Calculations on the decomposition of SiF2I* into SiF2* and I* over Si/Ti-terminated TiSi2(131) in the C54 phase (lattice constants ordered a < b < c) with r2SCAN+rVV10//rev-vdW-DF2 (remark: not checked against measurements) yield a reaction energy relative to isolated adsorbed species, without coadsorbate interactions of -0.60 eV.

Calculations on a Ge dangling-bond defect (three Si nearest neighbors) near the interface of SiO2 with (001)-oriented relaxed Si0.75Ge0.25 (0.5 Å into the Si0.75Ge0.25 from interface 2, total charge 0, reaction: Ge• + H2 → Ge-H + H) with r2SCAN+rVV10 + transition-state theory with a kT/h prefactor (remark: one path at one site in one model; the released atom ends up bonded, not free; the same calculation in HSE06 missed its lab check) yield a log10 of the reverse-reaction rate per second with zero-point vibrational energy correction, 125 °C of 3.2 and a log10 of the reverse-reaction rate per second with zero-point vibrational energy correction, 400 °C of 7.4.